Simulation summary

| Crystal | Space group | Case | Functional | Remark | Result |
|---|---|---|---|---|---|
| Ga4YbMg(11-20) surface | P-6m2 | 6.5 Å film | HSE06 | doubtful: the cells may differ in a second way, such as a distortion that only some of them made, so their differences needn't come from the stated change | WF 4.07 eV |
| CoZr2Si | Pmc21 | - | r2SCAN+rVV10 | - | formation energy from the elements -0.63 eV atom⁻¹ |